With WC, we obtain for a thin (001)-oriented layer of AuPd (approx. thickness: 12 Å, orientation: {111} (parent cubic basis), substitution: Ni for outermost Pd) a net magnetization of 0.15 μB/atom.
With r²SCAN+rVV10, we obtain for a sheet of VPBr [P63mc] (2 layers) a net magnetization of 0.23 μB/atom.
Calculations on a (100) slab of monoclinic NiFe4 [C2/m, #12] (film thickness 5.7 Å) with PBEsol yield a net magnetization of 2.30 μB/atom.
Calculations on a (001) slab of cubic GdB12 (gadolinium dodecaboride) [Fm-3m, #225] (film thickness 7.5 Å) with PBEsol yield a net magnetization of 0.53 μB/atom.
Calculations on an ultrathin sheet of rhombohedral FeCl2 (iron dichloride) [R-3m, #166] (layer count 3) with rev-vdW-DF2 yield a net magnetization of 1.33 μB/atom.
Calculations on a sheet of VOCl [Pmmn] (2 layers) with r²SCAN+D3(BJ) yield a net magnetization of 0.67 μB/atom.
With PBE, we obtain for the (100) surface of rutile MoO2 [P42/mnm] (11.5 Å film) a net magnetization of 0.28 μB/atom.
Calculations on tetragonal MnCaSi [P4/nmm, #129] with PBE yield a net magnetization of 0.67 μB/atom.